{"compound": "hexagonal CsScS2", "space_group": "#194", "method": "MACE-MPA-0 (machine-learned potential)", "B_0 [GPa]": 47}
{"compound": "CaBeNH", "space_group": "P3m1", "method": "SevenNet-0 (machine-learned potential)", "elastic modulus C44 [GPa]": 42.75, "isotropic Poisson ratio (VRH)": 0.301, "longitudinal sound velocity v_l (polycrystalline) [km/s]": 7.006, "speed of sound (shear waves, polycrystal) [km/s]": 3.736, "Debye characteristic temperature from elastic data [K]": 571.6}
{"compound": "In2SnC", "space_group": "P63/mmc", "method": "hybrid DFT (HSE06)", "DOS near E_F (about ±0.2 eV) [states/eV per atom]": 0.208}
{"compound": "RhNiAl2", "space_group": "Pmma", "method": "PET-OMat-S (machine-learned potential)", "remark": "without LO-TO splitting", "highest Γ-point phonon frequency [cm-1]": 347}
{"compound": "orthorhombic Mg3MnO4", "space_group": "#65", "method": "DFT (PBEsol)", "remark": "doubtful", "directionally averaged hole effective mass (harmonic mean) [m_0]": 2.781}
{"compound": "tetragonal SnCl2F", "space_group": "#139", "method": "DFT (r2SCAN)", "mean atomic volume [Å³/atom]": 29.6}
{"compound": "FeIn5", "space_group": "I4/mcm", "method": "PBEsol+DMFT", "computed band gap [eV]": 0.00}
{"compound": "monoclinic CaWSe4", "space_group": "#13", "method": "mBEEF", "remark": "doubtful: the gap is so narrow that the bands may be inverted", "electron effective mass m* [m_0]": 1.45}
{"compound": "orthorhombic VNiSi", "space_group": "#62", "method": "SevenNet-l3i5 (machine-learned potential)", "mean atomic volume [Å³/atom]": 12.2}
{"compound": "AlB2-type hafnium diboride", "space_group": "#191", "method": "AM05", "DOS near E_F (about ±0.2 eV) [states/eV per atom]": 0.104}
{"compound": "cubic Cs2NaBiBr6", "space_group": "#225", "method": "PET-MAD-S 1.6+D3(BJ) (machine-learned potential)", "mean atomic volume [Å³/atom]": 36.6}
{"compound": "cubic K2LiRhF6", "space_group": "#225", "method": "DFT (PBEsol)", "formation energy per atom [eV atom⁻¹]": -2.43}
{"compound": "α-krypton(II) fluoride", "method": "DFT-LDA", "softest optical mode frequency at q = 0 (negative if unstable) [cm-1]": 155.2}
{"compound": "rhombohedral GaIn4AsSb4", "space_group": "#160", "method": "DFT (r2SCAN)", "mean atomic volume [Å³/atom]": 32.8}
{"compound": "cubic Mo4Cr3WMn4Ga4", "space_group": "#215", "system": "in the Mo4Cr3WMn4Al4 lattice", "method": "DFT (r2SCAN)", "remark": "doubtful", "magnetization M [μB/atom]": 1.17}
{"compound": "orthorhombic WCo5", "space_group": "#65", "system": "in the MnCo5 lattice", "method": "DFT (PBEsol)", "DOS near E_F (about ±0.2 eV) [states/eV per atom]": 1.306, "spin polarisation near the Fermi level [%]": -15.93, "largest on-site spin moment [μB]": 0.876}